Compound, System, Method, Remark, Result
α-cristobalite SiO2(101) terminated by 4.9 non-geminal single silanol groups per nm², "reaction O-Hf(NEtMe)3* → O-HfH(NEtMe)2* + MeN=CHMe (β-hydride elimination; following O-H* + Hf(NEtMe)4 → O-Hf(NEtMe)3* + HNEtMe; the grafted Hf is bonded to one O and one OH of the surface), 1.63 nm² slab cell", r2SCAN+rVV10, not checked against measurements, E_rxn to fully separated products 2.30 eV; reaction energy to separated products at the most favorable site found 2.14 eV; reaction energy with products still adsorbed 1.25 eV; energy required to desorb the gaseous product 1.05 eV
the gas-phase dissociation IrHCl2⁺ → IrCl2⁺ + H, -, ωB97M-V//ωB97X-D3(BJ), not checked against measurements, ΔE of dissociation at 0 K 2.93 eV